When Cd4ZnTe5 [R3m, No. 160] is calculated with Boltzmann equation in r2SCAN, the ratio of maximum to minimum directional lattice thermal conductivity at 300 K from the Boltzmann transport equation with the r2SCAN functional is 1.04, the worst-direction phonon thermal conductivity k_ph at 300 K (Boltzmann transport, r2SCAN) is 3.85 W/m·K, the r2SCAN average phonon linewidth-to-frequency ratio at 300 K is 2.3 % and the mean κ_lat at T = 300 K obtained by solving the phonon Boltzmann equation with r2SCAN force constants is 3.96 W/m·K. When CdMoN2 [P6_3/mmc, No. 194] is calculated with Boltzmann equation in r2SCAN (remark: without scattering by electrons; metallic, and in good metals electrons carry most of the heat; the lattice part leaves out scattering by electrons, so may be too high), the ratio of maximum to minimum directional lattice thermal conductivity at 300 K from the Boltzmann transport equation with the r2SCAN functional is 4.31, the worst-direction phonon thermal conductivity k_ph at 300 K (Boltzmann transport, r2SCAN) is 4.61 W/m·K, the mean κ_lat at T = 300 K obtained by solving the phonon Boltzmann equation with r2SCAN force constants is 14.77 W/m·K and the direction-averaged κ_L (r2SCAN, 300 K, 50 nm grains) is 10.2 W/m·K. When HoFeO3 [Pnma] is calculated with Boltzmann equation in r2SCAN (remark: without scattering by spins), the ratio of maximum to minimum directional lattice thermal conductivity at 300 K from the Boltzmann transport equation with the r2SCAN functional is 1.08, the worst-direction phonon thermal conductivity k_ph at 300 K (Boltzmann transport, r2SCAN) is 4.70 W/m·K and the average lattice thermal conductivity at 300 K (r2SCAN) is 4.88 W/m·K. We ran Boltzmann equation in r2SCAN on Mg6Se5S [C2/m] and found that its ratio of maximum to minimum directional lattice thermal conductivity at 300 K from the Boltzmann transport equation with the r2SCAN functional is 1.33, its worst-direction phonon thermal conductivity k_ph at 300 K (Boltzmann transport, r2SCAN) is 4.13 W/m·K, its r2SCAN average phonon linewidth-to-frequency ratio at 300 K is 3.2 % and its mean κ_lat at T = 300 K obtained by solving the phonon Boltzmann equation with r2SCAN force constants is 4.80 W/m·K. We ran Boltzmann equation in r2SCAN+rVV10 on GdSbTe3 [R3m, No. 160] (remark: without scattering by spins) and found that its ratio of maximum to minimum directional lattice thermal conductivity at 300 K from the Boltzmann transport equation with the r2SCAN functional is 2.85, its worst-direction phonon thermal conductivity k_ph at 300 K (Boltzmann transport, r2SCAN) is 0.97 W/m·K and its direction-averaged lattice thermal conductivity κ_L at 300 K from dispersion-corrected r2SCAN is 2.17 W/m·K. We ran Boltzmann equation in r2SCAN on La2GeH2 [I4/mmm, No. 139] (remark: without scattering by electrons; metallic, and in good metals electrons carry most of the heat; the lattice part leaves out scattering by electrons, so may be too high) and found that its ratio of maximum to minimum directional lattice thermal conductivity at 300 K from the Boltzmann transport equation with the r2SCAN functional is 1.38, its worst-direction phonon thermal conductivity k_ph at 300 K (Boltzmann transport, r2SCAN) is 2.69 W/m·K and its average lattice thermal conductivity at 300 K (r2SCAN) is 3.38 W/m·K. When Er2SiBr2 [P-3m1, No. 164] is calculated with Boltzmann equation in r2SCAN+rVV10 (remark: without scattering by electrons), the ratio of maximum to minimum directional lattice thermal conductivity at 300 K from the Boltzmann transport equation with the r2SCAN functional is 10.47, the worst-direction phonon thermal conductivity k_ph at 300 K (Boltzmann transport, r2SCAN) is 0.87 W/m·K and the direction-averaged lattice thermal conductivity κ_L at 300 K from dispersion-corrected r2SCAN is 6.37 W/m·K. We ran Boltzmann equation in r2SCAN+rVV10 on La4PtSe3 [Cmmm, No. 65] (remark: without scattering by electrons; metallic, and in good metals electrons carry most of the heat; the lattice part leaves out scattering by electrons, so may be too high) and found that its ratio of maximum to minimum directional lattice thermal conductivity at 300 K from the Boltzmann transport equation with the r2SCAN functional is 1.22, its worst-direction phonon thermal conductivity k_ph at 300 K (Boltzmann transport, r2SCAN) is 7.89 W/m·K and its mean κ_lat at T = 300 K obtained by solving the phonon Boltzmann equation with r2SCAN force constants is 8.55 W/m·K. We ran Boltzmann equation in r2SCAN on BeSnP2 [I-42d, No. 122] and found that its ratio of maximum to minimum directional lattice thermal conductivity at 300 K from the Boltzmann transport equation with the r2SCAN functional is 1.12, its worst-direction phonon thermal conductivity k_ph at 300 K (Boltzmann transport, r2SCAN) is 33.02 W/m·K, its r2SCAN average phonon linewidth-to-frequency ratio at 300 K is 0.3 % and its mean κ_lat at T = 300 K obtained by solving the phonon Boltzmann equation with r2SCAN force constants is 35.64 W/m·K. We ran Boltzmann equation in r2SCAN on Mg3Se2S [Cc] and found that its ratio of maximum to minimum directional lattice thermal conductivity at 300 K from the Boltzmann transport equation with the r2SCAN functional is 1.22, its κ_lat along the lowest-conductivity axis (T = 300 K, r²SCAN) is 11.59 W/m·K, its average phonon linewidth-to-frequency ratio at 300 K from the Boltzmann transport equation with r2SCAN is 0.75 % and its mean κ_lat at T = 300 K obtained by solving the phonon Boltzmann equation with r2SCAN force constants is 12.84 W/m·K. When NiNbO4 [I4_1md, No. 109] is calculated with Boltzmann equation in r2SCAN (remark: without scattering by spins), the ratio of maximum to minimum directional lattice thermal conductivity at 300 K from the Boltzmann transport equation with the r2SCAN functional is 1.34, the worst-direction phonon thermal conductivity k_ph at 300 K (Boltzmann transport, r2SCAN) is 5.25 W/m·K and the average lattice thermal conductivity at 300 K (r2SCAN) is 5.84 W/m·K. We ran Boltzmann equation in r2SCAN on Y2SnSe [I4_1/amd, No. 141] (remark: without scattering by electrons; metallic, and in good metals electrons carry most of the heat; the lattice part leaves out scattering by electrons, so may be too high) and found that its ratio of maximum to minimum directional lattice thermal conductivity at 300 K from the Boltzmann transport equation with the r2SCAN functional is 1.62, its worst-direction phonon thermal conductivity k_ph at 300 K (Boltzmann transport, r2SCAN) is 8.28 W/m·K and its average lattice thermal conductivity at 300 K (r2SCAN) is 11.69 W/m·K. We ran Boltzmann equation in r2SCAN on Cr2SiO4 [Fddd, No. 70] (remark: without scattering by spins) and found that its ratio of maximum to minimum directional lattice thermal conductivity at 300 K from the Boltzmann transport equation with the r2SCAN functional is 3.17, its worst-direction phonon thermal conductivity k_ph at 300 K (Boltzmann transport, r2SCAN) is 7.64 W/m·K and its average lattice thermal conductivity at 300 K (r2SCAN) is 16.86 W/m·K. We ran Boltzmann equation in r2SCAN+rVV10 on HgInAsSe [R3m, No. 160] (remark: without scattering by electrons) and found that its ratio of maximum to minimum directional lattice thermal conductivity at 300 K from the Boltzmann transport equation with the r2SCAN functional is 1.78, its worst-direction phonon thermal conductivity k_ph at 300 K (Boltzmann transport, r2SCAN) is 0.98 W/m·K and its direction-averaged lattice thermal conductivity κ_L at 300 K from dispersion-corrected r2SCAN is 1.49 W/m·K.